Calculated properties

1. In2GaAlP4 (space group Pm): GFN1-xTB (tight binding) cell volume per atom 24 Å3/atom
2. NaNdS2 (sodium neodymium sulfide) (space group R-3m), (11-20) face, 4.1 Å film: GGA-PBE surface energy 0.6 J m-2
3. Pt2S2SeTe (space group Pm), arsenic on the tellurium site (As_Te), 12.5% As: PBE+D3(BJ) a 4.740 Å, b-axis length 3.743 Å, length of lattice vector c 6.496 Å, average distance from the dopant site to its 3 nearest neighbors 2.507 Å, ΔV/V (per-atom volumes) -0.707 %
4. kawazulite (Bi2SeTe2), 2D sheet, 1 layer: r²SCAN electron affinity 4.5 eV
5. Ge3HfSi2N8 (space group C2): LAK (remark: doubtful: it includes the strain energy of another functional's geometry) formation energy referenced to the C2 phases of Ge3Si3N8 and Ge3Hf3N8 29.78 meV per atom
6. Pb3Si2C3, neutral Pb vacancy (next to 3 C) in a sheet, 32-atom cell: GGA-PBEsol (remark: doubtful) mean density of states in a window of roughly ±0.4 eV centred on E_F 0.272 states/eV per atom
7. antimonselite (Sb2Se3), 2D sheet, 1 layer: rev-vdW-DF2 formation energy per atom -0.2 eV per atom
8. Sb2O5 (space group Cmcm): GGA-PBE (remark: doubtful: it includes the strain energy of another functional's geometry) formation energy per atom -1.2 eV per atom [experiment: Sb2O5 (C2/c): formation enthalpy -971.9 kJ/mol (298 K)]